C8H8N2 (P212121) by DFT-HSE06 => calculated bandgap energy 3.9 eV
Ba3Y2O6 (Pbam) by DFT-r2SCAN => electron effective mass m_e* along the c direction 0.44 mₑ, effective mass of electrons along the crystallographic a axis 1.1 mₑ, m_e* along b 1.9 mₑ
Ba3TeO4Br2 (Amm2) by r2SCAN+rVV10 => CBM effective mass 1.40 mₑ
Sn2Au4MgBa (R-3m) by DFT-r2SCAN => average QTAIM charge of Ba 1.34 e, average QTAIM charge of Mg 1.64 e, average QTAIM charge of Au -0.98 e, average QTAIM charge of Sn 0.46 e
SnSrBa (F-43m) by DFT-r2SCAN => bulk modulus B 24 GPa
Ni2RhPdSi2 (P4mm) by DFT-r2SCAN => nearest-neighbour Ni–Si distance 2.30 Å, nearest-neighbour Pd–Si distance 2.37 Å, nearest-neighbour Rh–Si distance 2.37 Å
La2Rh4PdSn3 (P-4m2) by DFT-r2SCAN => spectral extent of optical hyperbolicity 0.00 eV, ⟨ε_2^inter⟩ (800–2500 nm) 41
Cs3BaCa2Cl9 (P-3m1) by DFT-HSE06 => calculated bandgap energy 6.5 eV